DFT results

DFT (r2SCAN) predicts that YZnIn in Imm2 has an ε2 at 3 eV excluding the intraband (Drude) term of 15 and an ε2 at 5 eV excluding the intraband (Drude) term of 7.3.

DFT (r2SCAN) gives V4Co2C in Fd-3m a spontaneous magnetization of 0.56 T and a Fermi-level spin polarization of 0.0 %.

r²SCAN+rVV10 predicts that C10H19NO in P2_1 has a C46 of -1.2 GPa.

r²SCAN+rVV10 predicts that Ba4Sb2N in I4/mmm has a computed energy band gap of 0.00 eV.

DFT (r2SCAN) predicts that TaRh3Zn2 in Cmmm has a reflectance at 450 nm of 49 %, a reflectance at 550 nm of 47 %, a reflectance at 633 nm of 49 % and a reflectance at 650 nm of 49 %.

r²SCAN+rVV10 gives C24H32Cl12N6O2Pd3 in P-1 an average volume per atom of 11.3 Å³/atom.

DFT (r2SCAN) gives Cu3AmS3 in P-31m a ΔHf of -0.89 eV atom⁻¹.

DFT (r2SCAN) gives Sr2NiPt3Sb4 in P-4m2 a reflectance at 450 nm of 37 %, a reflectance at 550 nm of 44 %, a reflectance at 633 nm of 50 % and a reflectance at 650 nm of 51 %.